Simulation summary

baddeleyite-type hafnium oxide, pair made of La substituting for Hf and an O vacancy, O site surrounded by 3 Hf atoms averaging 2.08 Å away, m_tot(q = +1) = 0 μB, m_tot(q = 0) = 1 μB by DD-r²SCAN (remark: such barriers missed their lab check, and real ones can be far lower) → classical capture barrier from the configuration-coordinate curves (electron capture at charge +1) 0.18 eV, Marcus capture barrier (electron capture at charge +1) 0.16 eV